When Hg₂Ge₂SeO (space group P2₁/m) is calculated with PBEsol, the lowest photon energy hν with α ≥ 10 μm⁻¹ is 0.936 eV, the optical reflectivity at a wavelength of 589 nm is 56.14 %, the index of refraction at 589 nm is 3.494, the k (589 nm) is 3.416, the index of refraction at 193 nm is 1.216 and the k (193 nm) is 1.659. As measured, unstrained CdTe (F-43m) has a refractive index of 2.67 (infrared). We ran HSE12s on cinnabar CdTe (shear strain of +1.2% between the [112̄0] and [0001] directions) and found that its lowest photon energy hν with α ≥ 10 μm⁻¹ is 2.909 eV, its optical reflectivity at a wavelength of 589 nm is 31.64 %, its index of refraction at 589 nm is 3.551, its k (589 nm) is 0.254, its index of refraction at 193 nm is 1.502 and its k (193 nm) is 2.407. When BaSr₂AsPO₈ (space group R3m) is calculated with mBEEF, the lowest photon energy hν with α ≥ 10 μm⁻¹ is 6.338 eV, the optical reflectivity at a wavelength of 589 nm is 7.961 %, the index of refraction at 589 nm is 1.786, the k (589 nm) is 0.000, the index of refraction at 193 nm is 2.202 and the k (193 nm) is 0.169. We ran MVS on rubidium scandium fluoride (Rb₃ScF₆) (space group Fm3̄m) and found that its lowest photon energy hν with α ≥ 10 μm⁻¹ is 8.337 eV, its optical reflectivity at a wavelength of 589 nm is 3.021 %, its index of refraction at 589 nm is 1.421, its k (589 nm) is 0.000, its index of refraction at 193 nm is 1.534 and its k (193 nm) is 0.000. Measurements on unstrained SnO2 (P42/mnm) find a refractive index of 1.997 (at 589 nm). We ran LAK on alpha-PbO2-type SnO₂ (ε = +2.4% along [001], all other strain components zero) and found that its lowest photon energy hν with α ≥ 10 μm⁻¹ is 4.277 eV, its optical reflectivity at a wavelength of 589 nm is 11.54 %, its index of refraction at 589 nm is 2.029, its k (589 nm) is 0.003, its index of refraction at 193 nm is 2.184 and its k (193 nm) is 0.482. When Sn₂PbSrK₂O₇ (space group P3) is calculated with HSE06, the lowest photon energy hν with α ≥ 10 μm⁻¹ is 4.425 eV, the optical reflectivity at a wavelength of 589 nm is 8.288 %, the index of refraction at 589 nm is 1.809, the k (589 nm) is 0.000, the index of refraction at 193 nm is 1.775 and the k (193 nm) is 0.876. When orthorhombic AgCNS is calculated with LAK, the lowest photon energy hν with α ≥ 10 μm⁻¹ is 3.973 eV, the optical reflectivity at a wavelength of 589 nm is 12.82 %, the index of refraction at 589 nm is 2.116, the k (589 nm) is 0.000, the index of refraction at 193 nm is 1.691 and the k (193 nm) is 0.944. We ran r²SCAN on copper gallium aluminum telluride (CuGa₄AlTe₈) (space group P4̄2m) (-3% uniaxial strain parallel to [001]) and found that its lowest photon energy hν with α ≥ 10 μm⁻¹ is 1.651 eV, its optical reflectivity at a wavelength of 589 nm is 32.04 %, its index of refraction at 589 nm is 3.462, its k (589 nm) is 0.684, its index of refraction at 193 nm is 1.483 and its k (193 nm) is 2.322. When Ni2In-type CaH2 (space group P63/mmc) (started as P63/mmc) is calculated with LDA, the lowest photon energy hν with α ≥ 10 μm⁻¹ is 2.216 eV, the optical reflectivity at a wavelength of 589 nm is 25.15 %, the index of refraction at 589 nm is 2.966, the k (589 nm) is 0.348, the index of refraction at 193 nm is 1.078 and the k (193 nm) is 1.478. We ran r²SCAN on magnesium copper gallium selenide (Mg₂CuGaSe₄) (space group I4̄) (at 2 GPa) and found that its lowest photon energy hν with α ≥ 10 μm⁻¹ is 2.571 eV, its optical reflectivity at a wavelength of 589 nm is 21.76 %, its index of refraction at 589 nm is 2.741, its k (589 nm) is 0.137, its index of refraction at 193 nm is 2.728 and its k (193 nm) is 1.867. When ZrBiLaSrO₆ (space group R3) is calculated with r2SCANh, the lowest photon energy hν with α ≥ 10 μm⁻¹ is 5.122 eV, the optical reflectivity at a wavelength of 589 nm is 12.73 %, the index of refraction at 589 nm is 2.110, the k (589 nm) is 0.000, the index of refraction at 193 nm is 2.967 and the k (193 nm) is 0.916. When copper scandium sulfide (CuScS₂) (space group P4̄m2) is calculated with r2SCANh, the lowest photon energy hν with α ≥ 10 μm⁻¹ is 2.986 eV, the optical reflectivity at a wavelength of 589 nm is 23.64 %, the index of refraction at 589 nm is 2.892, the k (589 nm) is 0.000, the index of refraction at 193 nm is 2.169 and the k (193 nm) is 1.331. We ran rev-vdW-DF2 on hafnium oxide (HfO₃) (space group Cmcm) ((010) biaxial strain, ε = +1%) and found that its lowest photon energy hν with α ≥ 10 μm⁻¹ is 5.604 eV, its optical reflectivity at a wavelength of 589 nm is 12.91 %, its index of refraction at 589 nm is 2.122, its k (589 nm) is 0.000, its index of refraction at 193 nm is 2.925 and its k (193 nm) is 0.562. As measured, unstrained SiC (6H, P63mc) has a refractive index of 2.7. We ran HSE06 on moissanite-6H (SiC) (shear strain of +2.25% between the [11̄00] and [112̄0] directions) and found that its lowest photon energy hν with α ≥ 10 μm⁻¹ is 5.672 eV, its optical reflectivity at a wavelength of 589 nm is 18.49 %, its index of refraction at 589 nm is 2.509, its k (589 nm) is 0.000, its index of refraction at 193 nm is 3.634 and its k (193 nm) is 0.490. We ran HSE06 on double perovskite TaAlSr₂O₆ (space group Fm3̄m) and found that its lowest photon energy hν with α ≥ 10 μm⁻¹ is 5.972 eV, its optical reflectivity at a wavelength of 589 nm is 10.65 %, its index of refraction at 589 nm is 1.969, its k (589 nm) is 0.000 and its index of refraction at 193 nm is 2.960. We ran HSEsol on Mg4ZnHgAs4 (space group P3m1) and found that its lowest photon energy hν with α ≥ 10 μm⁻¹ is 1.864 eV, its optical reflectivity at a wavelength of 589 nm is 41.21 %, its index of refraction at 589 nm is 4.373, its k (589 nm) is 0.941, its index of refraction at 193 nm is 1.241 and its k (193 nm) is 2.621. When ordered Rb₂Na₀.₅Li₀.₅BP₂ (space group Cm) (fixed K₄NaLiB₂P₄ cell) is calculated with DD-RSH-CAM, the lowest photon energy hν with α ≥ 10 μm⁻¹ is 3.519 eV, the optical reflectivity at a wavelength of 589 nm is 15.34 %, the index of refraction at 589 nm is 2.287, the k (589 nm) is 0.000, the index of refraction at 193 nm is 1.972 and the k (193 nm) is 1.070. When HgMg₅S₄Se₂ (space group P3m1) (under biaxial strain of -4.5% in the (112̄0) plane, other dimensions fixed) is calculated with r²SCAN, the lowest photon energy hν with α ≥ 10 μm⁻¹ is 3.850 eV, the optical reflectivity at a wavelength of 589 nm is 17.06 %, the index of refraction at 589 nm is 2.380, the k (589 nm) is 0.234, the index of refraction at 193 nm is 3.031 and the k (193 nm) is 1.387. When GaBi₃S₃Te₃ (space group Pm) ((001) biaxial strain, ε = +1.2%) is calculated with HSE06, the lowest photon energy hν with α ≥ 10 μm⁻¹ is 2.107 eV, the optical reflectivity at a wavelength of 589 nm is 43.00 %, the index of refraction at 589 nm is 4.762, the k (589 nm) is 0.464, the index of refraction at 193 nm is 0.940 and the k (193 nm) is 1.803. We ran HSE06 on hafnium vanadium tungsten oxide (HfV₂WO₁₀) (space group P4) (at 10 GPa) and found that its lowest photon energy hν with α ≥ 10 μm⁻¹ is 4.622 eV, its index of refraction at 589 nm is 2.276, its k (589 nm) is 0.000 and its index of refraction at 193 nm is 2.178. When Ag₂MgGeSe₄ (space group Fmm2) is calculated with r2SCAN+rVV10, the lowest photon energy hν with α ≥ 10 μm⁻¹ is 1.933 eV, the optical reflectivity at a wavelength of 589 nm is 24.14 %, the index of refraction at 589 nm is 2.827, the k (589 nm) is 0.510, the index of refraction at 193 nm is 2.145 and the k (193 nm) is 1.896. Experimentally, unstrained Ge (Fd-3m) has a refractive index of 4.05 (at 3000 nm, 293 K). We ran LDA on Ge (space group P4₃2₁2) ((100) biaxial strain, ε = +1.5%) and found that its lowest photon energy hν with α ≥ 10 μm⁻¹ is 0.993 eV, its optical reflectivity at a wavelength of 589 nm is 65.09 %, its index of refraction at 589 nm is 5.739, its k (589 nm) is 4.510, its index of refraction at 193 nm is 0.764 and its k (193 nm) is 2.495. When β-HfBaP₂O₈ is calculated with r²SCAN, the lowest photon energy hν with α ≥ 10 μm⁻¹ is 6.010 eV, the optical reflectivity at a wavelength of 589 nm is 6.924 %, the index of refraction at 589 nm is 1.714, the k (589 nm) is 0.000, the index of refraction at 193 nm is 2.167 and the k (193 nm) is 0.467. We ran HSE06 on zinc hafnium oxide (ZnHfO₃) (space group Pnma) and found that its lowest photon energy hν with α ≥ 10 μm⁻¹ is 5.843 eV, its optical reflectivity at a wavelength of 589 nm is 11.89 %, its index of refraction at 589 nm is 2.053, its k (589 nm) is 0.000, its index of refraction at 193 nm is 2.778 and its k (193 nm) is 0.298.